DFT results

Crystal, Case, Method, Remark, Result
amorphous Al2O3 surface at a coverage of 7.2 F atoms per nm², "C atom (bonded to 3 H and Al; one of 2 alike) of intact adsorbed AlMe2(OiPr), adsorbate coverage of 0.90 per nm²", r2SCAN+rVV10, "one small patch, and a learned potential made the glass; the surface is metastable, as it has a lower form; a bond of the surface opens", length of the C–H bond 1.09 Å; length of the C–Al bond 1.95 Å; perpendicular height above the outermost heavy atom of the adsorbate-free substrate 1.0 Å
pristine platinum (111) substrate, "C atom (in C2H5Ga; bonded to 3 H and C) of reacted GaEt3 (split into C2H5Ga (on Pt) and 2 × C2H5 (on Pt)), adsorbate coverage of 0.94 per nm²", r2SCAN+rVV10, other products may be lower, length of the C–H bond 1.09 Å; d(C–C) 1.53 Å; perpendicular height above the outermost heavy atom of the adsorbate-free substrate 4.1 Å
"hydroxylated wurtzite ZnO(10-10) slab with surface densities of 3.0 terminal OH, 3.0 bridging OH and 3.0 H2O per nm²", "C atom (in C4H10AlO; bonded to 3 H and C; one of 2 alike) of the adsorbed product of the step O-H* + AlMe2(OiPr) → O-AlMe(OiPr)* + CH4, adsorbate coverage of 0.75 per nm²", r2SCAN+rVV10, the product may have lower forms, length of the C–H bond 1.09 Å; d(C–C) 1.52 Å; perpendicular height above the outermost heavy atom of the adsorbate-free substrate 2.0 Å
"bare Ge(100), with buckled dimers (p(2×2))", "C atom (in CH3; bonded to 3 H, and to Ge of the surface) of the adsorbed product of the step AlMe2(OiPr) → AlMe(OiPr)* + Me*, coverage 0.78 per nm²", r2SCAN+rVV10, the product may have lower forms, length of the C–H bond 1.09 Å; C–Ge(surf) bond length 1.97 Å; perpendicular height above the outermost heavy atom of the adsorbate-free substrate 1.4 Å
"clean (010)-oriented NiSi surface (Pnma convention, b shorter than a and c)", "C atom (bonded to 2 H, N and C; one of 2 alike) of intact adsorbed SiH3(NEt2), adsorbate coverage of 0.89 per nm²", r2SCAN+rVV10, "the thin slab distorts; the surface is metastable, as it has a lower form", length of the C–H bond 1.09 Å; length of the C–N bond 1.50 Å; d(C–C) 1.52 Å; perpendicular height above the outermost heavy atom of the adsorbate-free substrate 2.5 Å
Si(100)-(2×1) slab with one OH at the same end of every dimer in a row and one H at the opposite end, "C atom (in C2H6Ga; bonded to 3 H and Ga; one of 2 alike) of the adsorbed product of the step O-H* + GaMe3 → O-GaMe2* + CH4, adsorbate coverage of 0.85 per nm²", r2SCAN+rVV10, "the surface is metastable, as it has a lower form; the product may have lower forms", length of the C–H bond 1.09 Å; length of the C–Ga bond 1.94 Å; perpendicular height above the outermost heavy atom of the adsorbate-free substrate 1.7 Å
"SiO2(101) (α-cristobalite, single SiOH: 4.9 nm⁻²)", "C atom (in C8H21HfN2S; bonded to 2 H, N and C; one of 4 alike) of the adsorbed product of the step O-Hf(NEt2)3* + H2S → O-Hf(NEt2)2(SH)* + HNEt2 (earlier: Hf(NEt2)4 binds at O-H and loses NEt2 as HNEt2), adsorbate coverage of 0.61 per nm²", r2SCAN+rVV10, the product may have lower forms, length of the C–H bond 1.10 Å; length of the C–N bond 1.47 Å; d(C–C) 1.53 Å; perpendicular height above the outermost heavy atom of the adsorbate-free substrate 2.1 Å
"SnO2(110) (rutile), hydroxylated, with 4.7 terminal OH/nm² and 4.7 bridging OH/nm²", "C atom (in C2H6In; bonded to 3 H and In; one of 2 alike) of the adsorbed product of the step O-H* + InMe3 → O-InMe2* + CH4, adsorbate coverage of 0.78 per nm²", r2SCAN+rVV10, the product may have lower forms, length of the C–H bond 1.09 Å; length of the C–In bond 2.15 Å; perpendicular height above the outermost heavy atom of the adsorbate-free substrate 2.2 Å